Calculated properties

compound; case; method; remark; result
a-In-Zn-O (cation ratio In:Zn = 5:1); "O atom (bonded to 4 In; 3.51 Å from the defect) at an O vacancy (charge +2; the missing O was bonded to 4 In; nearest metals In at 2.1 Å, In at 2.2 Å, In at 2.4 Å, In at 2.8 Å and In at 3.6 Å)"; HSE06 on r2SCAN geometries; "such values missed their lab check; a learned potential made the glass"; electric quadrupole coupling constant C_Q of the O-17 nucleus 2.57 MHz
non-crystalline InGaZnO₄; "O atom (bonded to 2 Ga and 1 Zn; 3.03 Å from the defect) at an O vacancy (charge 0; the missing O was bonded to 1 In, 2 Ga and 1 Zn; nearest metals Ga at 1.5 Å, Ga at 1.7 Å, Zn at 2.2 Å, In at 2.4 Å and Ga at 3.5 Å)"; r²SCAN; "such values missed their lab check; a learned potential made the glass"; "electric quadrupole coupling constant C_Q of the O-17 nucleus 5.97 MHz; η (EFG) 0.61"
amorphous Ga2O3; "O atom (bonded to 2 Ga; 3.07 Å from the defect) at an O vacancy holding one H (charge +1; as H on metal; the missing O was bonded to 4 Ga; nearest metals Ga at 1.8 Å, Ga at 2.1 Å, Ga at 2.2 Å, Ga at 2.3 Å and Ga at 3.4 Å)"; HSE06 on r2SCAN geometries; "such values missed their lab check; a learned potential made the glass"; electric quadrupole coupling constant C_Q of the O-17 nucleus 4.92 MHz
amorphous In-Ga-Zn oxide (In:Ga:Zn = 1:2:1); "O atom (bonded to 3 In and 1 Zn; 3.90 Å from the defect) at interstitial H (charge -1; as a hydroxyl; nearest metals In at 2.5 Å, In at 2.6 Å, In at 2.6 Å, Ga at 2.9 Å and In at 3.0 Å)"; LAK on r2SCAN geometries; "such values missed their lab check; a learned potential made the glass; it may ionize in a larger cell; metals trap two of the electrons, and in HSE06 such forms are almost never as stable as charge +1; includes a lasting rearrangement of the glass"; electric quadrupole coupling constant C_Q of the O-17 nucleus -1.51 MHz
amorphous mixed oxide of indium, gallium and zinc in the atomic proportions 3:1:2; "O atom (bonded to 2 In and 2 Zn; 3.30 Å from the defect) at an O vacancy (charge +2; the missing O was bonded to 1 In, 1 Ga and 2 Zn; nearest metals Zn at 2.0 Å, Zn at 2.3 Å, In at 2.6 Å, Ga at 2.6 Å and In at 3.3 Å)"; HSE06 on r2SCAN geometries; "such values missed their lab check; a learned potential made the glass; the sign means little, as η is near 1"; electric quadrupole coupling constant C_Q of the O-17 nucleus 1.33 MHz
amorphous mixed oxide of indium, gallium and zinc in the atomic proportions 1:1:2; O atom (bonded to 2 Ga and 1 Zn at 1.85 to 2.06 Å), pristine structure from quench run 3; r2SCAN with semicore states; "such values missed their lab check; a learned potential made the glass"; electric quadrupole coupling constant C_Q of the O-17 nucleus 1.71 MHz
a-In-Ga-O (cation ratio In:Ga = 1:5); "O atom (bonded to 3 Ga; to 1 In and 2 Ga without the defect; 2.70 Å from the defect) at interstitial H (charge -1; as a hydroxyl; nearest metals Ga at 2.4 Å, Ga at 2.7 Å, In at 2.7 Å, Ga at 2.9 Å and Ga at 3.6 Å)"; HSE06 on r2SCAN geometries; "such values missed their lab check; a learned potential made the glass; metals trap two of the electrons, and in HSE06 such forms are almost never as stable as charge +1; includes a lasting rearrangement of the glass"; electric quadrupole coupling constant C_Q of the O-17 nucleus 5.22 MHz
a-In-Ga-O (cation ratio In:Ga = 1:1); "O atom (bonded to 2 In and 1 Ga; to 3 In and 1 Ga without the defect; 2.29 Å from the defect) at an O vacancy (charge 0; the missing O was bonded to 1 In and 2 Ga; nearest metals Ga at 1.7 Å, Ga at 1.7 Å, In at 2.5 Å, In at 2.9 Å and Ga at 3.2 Å)"; LAK on r2SCAN geometries; "such values missed their lab check; a learned potential made the glass"; electric quadrupole coupling constant C_Q of the O-17 nucleus 4.70 MHz
amorphous mixed oxide of indium, gallium and zinc in the atomic proportions 2:1:1; "O atom (bonded to 2 Ga and 1 Zn; 3.18 Å from the defect) at an O vacancy holding one H (charge +1; as H on metal; the missing O was bonded to 2 In and 1 Ga; nearest metals In at 2.1 Å, In at 2.1 Å, Ga at 2.8 Å, Zn at 3.7 Å and Ga at 3.9 Å)"; r²SCAN; "such values missed their lab check; a learned potential made the glass; includes a lasting rearrangement of the glass"; "electric quadrupole coupling constant C_Q of the O-17 nucleus 4.33 MHz; η (EFG) 0.66"
amorphous In-Ga-Zn oxide (In:Ga:Zn = 3:1:1); "O atom (bonded to 3 In and 1 Zn; 3.44 Å from the defect) at interstitial H (charge -1; as H on metal; nearest metals In at 1.7 Å, In at 2.1 Å, In at 3.1 Å, In at 3.5 Å and Ga at 4.0 Å)"; r²SCAN; "such values missed their lab check; a learned potential made the glass; usually not the lowest form at this charge; includes a lasting rearrangement of the glass"; "electric quadrupole coupling constant C_Q of the O-17 nucleus 1.95 MHz; η (EFG) 0.43"
a-In-Zn-O (cation ratio In:Zn = 2:1); "O atom (bonded to 4 In; 2.46 Å from the defect) at an O vacancy holding two H (charge +2; as one H on metal and a hydroxyl; the missing O was bonded to 4 In; nearest metals In at 2.1 Å, In at 2.2 Å, In at 2.7 Å, In at 3.1 Å and In at 3.5 Å)"; HSE06 on r2SCAN geometries; "such values missed their lab check; a learned potential made the glass"; electric quadrupole coupling constant C_Q of the O-17 nucleus -1.96 MHz
amorphous mixed oxide of indium, gallium and zinc in the atomic proportions 2:2:1; "O atom (bonded to 2 Ga and 1 Zn; 3.13 Å from the defect) at interstitial H (charge +1; as a hydroxyl; nearest metals Ga at 2.4 Å, In at 2.5 Å, Zn at 2.8 Å, Ga at 2.9 Å and In at 3.4 Å)"; HSE06 on r2SCAN geometries; "such values missed their lab check; a learned potential made the glass"; electric quadrupole coupling constant C_Q of the O-17 nucleus 5.62 MHz
amorphous mixed oxide of indium, gallium and zinc in the atomic proportions 3:2:1; O atom (bonded to 1 In, 2 Ga and 1 Zn at 1.91 to 2.12 Å), pristine structure from quench run 1; r2SCAN with semicore states; "such values missed their lab check; a learned potential made the glass"; electric quadrupole coupling constant C_Q of the O-17 nucleus 2.53 MHz
amorphous mixed oxide of indium, gallium and zinc in the atomic proportions 1:3:6; "O atom (bonded to 1 Ga and 2 Zn; to 1 Ga and 3 Zn without the defect; 2.98 Å from the defect) at interstitial H (charge +1; as a hydroxyl; nearest metals Zn at 2.4 Å, Ga at 2.5 Å, Zn at 2.6 Å, Zn at 2.8 Å and Zn at 2.9 Å)"; LAK on r2SCAN geometries; "such values missed their lab check; a learned potential made the glass"; electric quadrupole coupling constant C_Q of the O-17 nucleus 3.55 MHz
amorphous In-Zn oxide (In:Zn = 1:3); "O atom (bonded to 2 In and 2 Zn; to 1 In and 3 Zn without the defect; 2.68 Å from the defect) at an O vacancy (charge +2; the missing O was bonded to 1 In and 3 Zn; nearest metals Zn at 2.1 Å, In at 2.2 Å, Zn at 2.3 Å, Zn at 2.4 Å and In at 3.4 Å)"; HSE06 on r2SCAN geometries; "such values missed their lab check; a learned potential made the glass; includes a lasting rearrangement of the glass; the sign means little, as η is near 1"; electric quadrupole coupling constant C_Q of the O-17 nucleus 2.91 MHz
amorphous mixed oxide of indium, gallium and zinc in the atomic proportions 1:1:4; O atom (bonded to 1 In and 3 Zn at 1.95 to 2.12 Å), pristine structure from quench run 3; HSE06 on r2SCAN geometries; "such values missed their lab check; a learned potential made the glass"; electric quadrupole coupling constant C_Q of the O-17 nucleus 1.57 MHz
amorphous mixed oxide of indium, gallium and zinc in the atomic proportions 1:3:2; "O atom (bonded to 2 Ga and 1 Zn; 2.93 Å from the defect) at an O vacancy (charge +2; the missing O was bonded to 2 Ga and 1 Zn; nearest metals Ga at 2.3 Å, Zn at 2.7 Å, Ga at 3.2 Å, Ga at 3.4 Å and Zn at 3.5 Å)"; LAK on r2SCAN geometries; "such values missed their lab check; a learned potential made the glass"; electric quadrupole coupling constant C_Q of the O-17 nucleus 5.00 MHz
amorphous mixed oxide of indium, gallium and zinc in the atomic proportions 10:1:1; O atom (bonded to 3 In at 2.08 to 2.27 Å), pristine structure from quench run 1; LAK on r2SCAN geometries; "such values missed their lab check; a learned potential made the glass"; electric quadrupole coupling constant C_Q of the O-17 nucleus -2.60 MHz
non-crystalline In₂O₃; O atom (bonded to 4 In at 2.18 to 2.31 Å) (the higher in coupling of 2 such), pristine structure from quench run 4; r²SCAN; "such values missed their lab check; a learned potential made the glass"; "electric quadrupole coupling constant C_Q of the O-17 nucleus 2.93 MHz; η (EFG) 0.55"
amorphous mixed oxide of indium, gallium and zinc in the atomic proportions 5:1:3; "O atom (bonded to 2 In, 1 Ga and 1 Zn; 2.86 Å from the defect) (the higher in coupling of 2 such) at an O vacancy holding one H (charge +1; as H on metal; the missing O was bonded to 2 In and 1 Zn; nearest metals In at 2.1 Å, In at 2.1 Å, Zn at 2.2 Å, In at 3.2 Å and Zn at 3.2 Å)"; LAK on r2SCAN geometries; "such values missed their lab check; a learned potential made the glass"; electric quadrupole coupling constant C_Q of the O-17 nucleus 2.64 MHz
amorphous mixed oxide of indium, gallium and zinc in the atomic proportions 4:2:3; "O atom (bonded to 2 In and 1 Ga; 2.57 Å from the defect) at interstitial H (charge -1; as H on metal; nearest metals In at 1.8 Å, Zn at 1.8 Å, Ga at 2.8 Å, In at 2.9 Å and Zn at 3.0 Å)"; LAK on r2SCAN geometries; "such values missed their lab check; a learned potential made the glass; usually not the lowest form at this charge"; electric quadrupole coupling constant C_Q of the O-17 nucleus 4.44 MHz
amorphous Ga-Zn oxide (Ga:Zn = 2:1); "O atom (bonded to 1 Ga and 2 Zn; 3.39 Å from the defect) at an O vacancy holding two H (charge 0; as two H on metals; the missing O was bonded to 3 Ga; nearest metals Ga at 1.6 Å, Ga at 2.2 Å, Ga at 3.1 Å, Zn at 3.2 Å and Ga at 3.3 Å)"; HSE06 on r2SCAN geometries; "such values missed their lab check; a learned potential made the glass"; electric quadrupole coupling constant C_Q of the O-17 nucleus 2.98 MHz